DFT results

compound	case	functional	remark	shortest O–Al distance between the molecule and the surface (O in the molecule, Al in the surface) [Å]	Q_Bader(adsorbate) [e]
amorphous Al2O3 with 7.2 OH per nm²	dicarbonyl(cyclopentadienyl)(ethyl)ruthenium adsorbed, 1.11 nm² cell	r2SCAN+rVV10	includes a surface proton's move; one patch of a glass that a learned potential made; the slab has a lower form	2.22	0.01